PbBeF4 (I41/amd); r2SCAN shifted to the HSE06 gap; zero-frequency electronic refractive index 1.59; ion-clamped dielectric constant 2.54; refractive index at 589 nm 1.61; optical anisotropy Δn in the long-wavelength limit 0.029; optical birefringence at 589 nm 0.029; Abbe number (ν_d) 49 [experiment: PbBeF4 (phase not stated): refractive index 1.612 (at 589 nm, least principal value)]
orthorhombic LiLa₂HO₃ (Immm); r2SCAN shifted to the HSE06 gap; zero-frequency electronic refractive index 2.14; ion-clamped dielectric constant 4.59; refractive index at 589 nm 2.20; optical anisotropy Δn in the long-wavelength limit 0.111; optical birefringence at 589 nm 0.123; Abbe number (ν_d) 29
rhombohedral sodium yttrium telluride (NaYTe₂) (R3̄m); r2SCAN+rVV10 shifted to the HSE06 gap; zero-frequency electronic refractive index 2.57; ion-clamped dielectric constant 6.59; refractive index at 589 nm 2.85; optical anisotropy Δn in the long-wavelength limit 0.152; optical birefringence at 589 nm 0.258; photon energy hν at the 1 per micron onset of direct absorption 2.97 eV
K2MnVF6 (Fm-3m); r2SCAN+U shifted to the HSE06 gap; zero-frequency electronic refractive index 1.49; ion-clamped dielectric constant 2.23; refractive index at 589 nm 1.51; Abbe number (ν_d) 54; photon energy hν at the 1 per micron onset of direct absorption 4.52 eV; computed E_onset − E_g 1.30 eV
tetragonal barium iridium hydride (Ba₂IrH₅) (I4mm); r2SCAN shifted to the HSE06 gap; zero-frequency electronic refractive index 2.76; ion-clamped dielectric constant 7.64; refractive index at 589 nm 2.22; optical anisotropy Δn in the long-wavelength limit 0.378; optical birefringence at 589 nm 0.494; photon energy hν at the 1 per micron onset of direct absorption 0.80 eV
trigonal KAgSeO₄ (P31c); r2SCAN shifted to the HSE06 gap; zero-frequency electronic refractive index 1.68; ion-clamped dielectric constant 2.82; refractive index at 589 nm 1.71; optical anisotropy Δn in the long-wavelength limit 0.004; optical birefringence at 589 nm 0.005; Abbe number (ν_d) 37
monoclinic neptunium tin chloride (Np₂SnCl₈) (C2/m); r2SCAN+rVV10 shifted to the HSE06 gap; zero-frequency electronic refractive index 2.00; ion-clamped dielectric constant 3.98; refractive index at 589 nm 2.06; optical anisotropy Δn in the long-wavelength limit 0.157; optical birefringence at 589 nm 0.189; Abbe number (ν_d) 20
orthorhombic Pr₄O₄(PO₄)Cl (Pmn2₁); r2SCAN shifted to the HSE06 gap; zero-frequency electronic refractive index 1.88; ion-clamped dielectric constant 3.55; refractive index at 589 nm 1.91; optical anisotropy Δn in the long-wavelength limit 0.056; optical birefringence at 589 nm 0.060; Abbe number (ν_d) 46